First-principles data

Y2InThN2 (P6_3/mmc), (10-10)-oriented surface
functional: GGA-PBEsol
work function Φ: 2.95 eV

ZrNbCN (P4/nmm)
functional: r2SCAN meta-GGA
electrical resistivity of a square nanowire 8 nm wide at room temperature (r2SCAN): 33.2 μΩ·cm

CsDyZnTe3 (Cmcm)
functional: r2SCAN+rVV10
modulus of elasticity in shear: 15 GPa
tensile modulus: 37 GPa

Li3(O2)F (R-3m)
functional: rev-vdW-DF2
formation enthalpy: -2.04 eV/atom